* TiN(001)/a-HfO<sub>2</sub>/TiN(001) MIM structure with 5.2 added oxygen atoms per nm², interstitial Cl (2.3 Å into the amorphous HfO2 from the electrode's outer plane; nearest its centre are Cl at 0.0 Å, Ti at 2.4 Å and Hf at 2.6 Å) in a stack: PBEsol on r2SCAN geometries (remark: atoms' shifts narrowly missed their lab check; one small model of the interface; the stack has a lower, rebuilt form; includes a wider rearrangement of the stack) defect-induced initial-state Ti 2p core-level shift for one atom 2.4 Å from the defect center 0.17 eV, defect-induced initial-state Hf 4f core-level shift for one atom 2.6 Å from the defect center -0.43 eV, defect-induced O 1s core-level binding energy shift (initial-state approximation, single atom at 3.0 Å from the defect centre, 3rd highest in value of 3 groups there) -0.49 eV, defect-induced initial-state O 1s binding-energy shift for one atom 3.0 Å from the defect center (2nd highest value among 3 site types at that distance) 0.00 eV, initial-state ΔBE(O 1s) due to the defect (single atom, highest ΔBE of 3 site types 3.0 Å from defect center) 0.09 eV, initial-state contribution to the defect-induced O 1s binding-energy shift ΔE<sub>B</sub> of an individual atom 3.1 Å from the defect center (algebraically lower of 2 distinct shifts at that distance) -0.50 eV
* Pca2₁ ZrO<sub>2</sub> with 18.8% Yb on cation sites, compensated by vacancies on 4.69% of O sites, stress-free, one quasi-random Zr26Yb6O61 cell: HSE06 hybrid DFT (remark: not checked against measurements; the polar phase is strongly distorted) average ion-clamped dielectric constant ε<sub>∞</sub> 4.46